Computed values

Re substituting for V in Zn3V2O8 in Cmce (1 in 4) was studied in DFT-r2SCAN (remark: doubtful), where its ΔE_sub equals 4.89 eV.
Te substituting for As in Cs2GeAs2 in Ibam (1 in 12) was studied in DFT (LDA), where its total magnetization of the cell equals 0.999 μ_B and its max. atomic spin moment ms equals 0.162 μ_B.
The (10-10) face of Ag1 Cl6 Rb2 Rh1 in P-3m1 (slab thickness = 12.0 Å) was studied in r2SCAN+D3(BJ)-ATM, where its IP equals 5.20 eV.
Within SevenNet-l3i5 (machine-learned potential), Au2 Ba2 Lu1 Sc1 Te6 in C2/m (remark: doubtful: the cell and its end members may not have kept one structure) is found to have a mixing enthalpy with respect to Cmcm BaScAuTe3 and Cmcm BaLuAuTe3 of -0.563 meV atom⁻¹.